Computed values

NiSi2 (space group Fm-3m)
functional: the relaxation of a second structure type (r2SCAN)
electronic energy gap (DFT, rutile-type structure): 0.00 eV

Ge2 Ir1 (space group No. 225)
functional: the relaxation of a second structure type (r2SCAN)
electronic energy gap (DFT, rutile-type structure): 0.00 eV

delta-YH2 (space group Fm-3m)
functional: the relaxation of a second structure type (r2SCAN)
electronic energy gap (DFT, rutile-type structure): 0.00 eV